Task: estimate the r2SCAN+U result for La2Ni2O5 (C2/c) (at 300 K).
Answer: lattice contribution to the thermal conductivity along a within one grain of size 100 nm 2.6 W m-1 K-1, b-axis lattice thermal conductivity of a single 100 nm grain 1.8 W m-1 K-1 and c-axis lattice thermal conductivity of a single 100 nm grain 2.4 W m-1 K-1

Task: estimate the r2SCAN result for As1 Cu1 Ge1 S1 (R3m) (at 600 K).
Answer: ω at 50% κ$_{ph}$ accumulation 44 1/cm and ω at 90% κ$_{ph}$ accumulation 101 1/cm

Task: estimate the r2SCAN result for La2 Nb1 O6 Rb1 (C2/m).
Answer: vib. free energy (50 K) 55 meV/atom, vib. free energy (100 K) 53 meV/atom, vib. free energy (200 K) 40 meV/atom, vib. free energy (298 K) 19 meV/atom, vib. free energy (600 K) -83 meV/atom and vib. free energy (1000 K) -275 meV/atom

Task: estimate the r2SCAN+rVV10 result for Cu1 F4 Pd1 (P2$_1$/c) (at 300 K).
Answer: κ$_{lat}$ (a axis) 7.4 W m-1 K-1, b-axis lattice thermal conductivity 3.6 W m-1 K-1 and κ$_{lat}$ (c axis) 1.5 W m-1 K-1